orthorhombic TaTi₉Rh₆ (space group Cmmm), two dopants in close proximity by DFT (r2SCAN) -> minimum Ta–Ta separation 3.069 Å
orthorhombic Pd₈TaIn₇ (space group Cmmm), middle dopant–dopant configuration by DFT (r2SCAN) -> minimum Ta–Ta separation 4.680 Å
Zr5TaCoGa2 (space group Ama2), far pair by DFT (r2SCAN) -> minimum Ta–Ta separation 4.676 Å
monoclinic TaIr₈Al₂₇ (space group C2/m), middle dopant–dopant configuration by DFT (r2SCAN) -> minimum Ta–Ta separation 6.293 Å